DFT results

With DD-r²SCANH with spin-orbit coupling, we obtain for orthorhombic BeCsF3 [Cmc21] an excess of the least direct gap over the band gap by DD-r2SCANH of 0.15 eV.
Calculations on Mg3CdS4 [P-43m] with DD-r²SCANH with spin-orbit coupling yield an excess of the least direct gap over the band gap by DD-r2SCANH of 0.00 eV.
With DD-r²SCANH, we obtain for alpha-AlLiSi2O6 an excess of the least direct gap over the band gap by DD-r2SCANH of 0.10 eV.
With DD-r²SCANH, we obtain for tetragonal NiMg2H4 [I-42m] an excess of the least direct gap over the band gap by DD-r2SCANH of 1.99 eV.
Calculations on SD-Li2PO2N with DD-r²SCANH yield an excess of the least direct gap over the band gap by DD-r2SCANH of 0.03 eV.
With DD-r²SCANH with spin-orbit coupling, we obtain for trigonal Sr3TeS2 [P-3m1] an excess of the least direct gap over the band gap by DD-r2SCANH of 0.84 eV.
Calculations on HfTi2O6 [P-31m] with DD-r²SCANH with spin-orbit coupling yield an excess of the least direct gap over the band gap by DD-r2SCANH of 0.26 eV.
With DD-r²SCANH with spin-orbit coupling, we obtain for orthorhombic HgTlF3 [Pnma] an excess of the least direct gap over the band gap by DD-r2SCANH of 0.00 eV.
With DD-r²SCANH with spin-orbit coupling, we obtain for monoclinic K2CdN12 [C2] an excess of the least direct gap over the band gap by DD-r2SCANH of 0.08 eV.
Calculations on trigonal BiPbCsBr6 [P312] with DD-r²SCANH with spin-orbit coupling yield an excess of the least direct gap over the band gap by DD-r2SCANH of 0.10 eV.
Calculations on orthorhombic LiNa2PO4 [Pmn21] with DD-r²SCANH yield an excess of the least direct gap over the band gap by DD-r2SCANH of 0.00 eV.
With DD-r²SCANH with spin-orbit coupling, we obtain for monoclinic Cs2S2O7 [C2] an excess of the least direct gap over the band gap by DD-r2SCANH of 0.02 eV.
With DD-r²SCANH with spin-orbit coupling, we obtain for Rb2Sn2O3 [I213] an excess of the least direct gap over the band gap by DD-r2SCANH of 0.01 eV.
Calculations on tetragonal CdTl4I6 [P4/mnc] with DD-r²SCANH with spin-orbit coupling yield an excess of the least direct gap over the band gap by DD-r2SCANH of 0.00 eV.
With DD-r²SCANH with spin-orbit coupling, we obtain for rhombohedral AlLu3O6 [R3] an excess of the least direct gap over the band gap by DD-r2SCANH of 0.03 eV.
Calculations on monoclinic ZnTl2Br4 [P21/m] with DD-r²SCANH with spin-orbit coupling yield an excess of the least direct gap over the band gap by DD-r2SCANH of 0.10 eV.
Calculations on tetragonal RaP2F12 [P-4m2] with DD-r²SCANH with spin-orbit coupling yield an excess of the least direct gap over the band gap by DD-r2SCANH of 0.00 eV.
Calculations on B1 AgCl with DD-r²SCANH with spin-orbit coupling yield an excess of the least direct gap over the band gap by DD-r2SCANH of 2.28 eV.
With DD-r²SCANH with spin-orbit coupling, we obtain for monoclinic ReNbY2N6 [P21] an excess of the least direct gap over the band gap by DD-r2SCANH of 0.04 eV.
Calculations on monoclinic Tl2TeCl6 [P21/c] with DD-r²SCANH with spin-orbit coupling yield an excess of the least direct gap over the band gap by DD-r2SCANH of 0.14 eV.
With DD-r²SCANH with spin-orbit coupling, we obtain for hexagonal CuRb3C4 [P63/mmc] an excess of the least direct gap over the band gap by DD-r2SCANH of 0.00 eV.
Calculations on trigonal Au3KS2 [P-3m1] with DD-r²SCANH with spin-orbit coupling yield an excess of the least direct gap over the band gap by DD-r2SCANH of 0.47 eV.
With DD-r²SCANH with spin-orbit coupling, we obtain for trigonal HgSb2O6 [P-31m] an excess of the least direct gap over the band gap by DD-r2SCANH of 0.80 eV.
With DD-r²SCANH with spin-orbit coupling, we obtain for orthorhombic Lu2TeO6 [P21212] an excess of the least direct gap over the band gap by DD-r2SCANH of 0.20 eV.